Computed values

formula	symmetry	method	result
Sr7Cu16MnO24	P1	r²SCAN+U	average volume per atom 13.0 Å3/atom
Sc₃CO₂	C2/c	DFT-r2SCAN	enthalpy of formation -2.56 eV atom⁻¹
Zr₃Sc₇Rb₃S₁₅	Cm	DFT-r2SCAN	magnetic moment 0.00 Bohr magnetons per atom
cubic perovskite PaRbO₃	-	DFT-HSE06	computed smallest direct band-gap energy Eg,dir 5.26 eV